Computed values

Within MS-PBEl, Sn$_{3}$Ga$_{3}$Au$_{2}$CuZr$_{3}$ (space group P$\bar{1}$, triclinic) (-3% biaxial strain in the (010) plane, other dimensions held) is found to have a D(E) averaged from about 0.4 eV below to about 0.4 eV above E$_{F}$ of 0.379 states/eV per atom.
Within PBEsol, HgInPSe (space group R3m) is found to have a bulk elastic modulus of 58 GPa.
In$_{2}$Zn$_{2}$O$_{5}$ (space group R3m, rhombohedral) was studied in rev-vdW-DF2, where its hole effective mass (harmonic mean over directions) equals 2.023 m_e.
Within PBEsol, ordered Al$_{0.75}$Ga$_{0.25}$P$_{0.5}$As$_{0.5}$ (space group Amm2, orthorhombic) (+0.8% uniaxial strain along [100]) (remark: doubtful) is found to have a static ε$_{r}$ of 11.8.
Within PBEsol, BeNaAs (space group P$\bar{6}$m2, hexagonal) is found to have an E$_{form}$ of -0.35 eV/atom.
Within HSE06, Ti$_{2}$BiNaO$_{6}$ (space group Pmm2, orthorhombic) is found to have a calculated E$_{g}$^dir of 4.865 eV. Experimentally, Na0.5Bi0.5TiO3 (alloy, R3c) has an optical gap of 3.03 eV (ceramic, direct-gap Tauc plot, UV-visible Tauc plot).
Within r2SCAN, K4SnGeSe2Te2 (space group Pm) is found to have a density of 3.340 g/cm^3, an average nearest-neighbour interatomic distance of 2.889 Å, a lattice parameter a of 9.061 Å, a unit-cell parameter b of 4.395 Å, a lattice constant c of 9.716 Å and a β (conventional cell) of 102.1 °.
ordered CdS$_{0.8}$Se$_{0.2}$ (space group Cm, monoclinic) (+3% uniaxial strain along [010]) was studied in PBEsol, where its calculated E$_{g}$^dir equals 0.813 eV.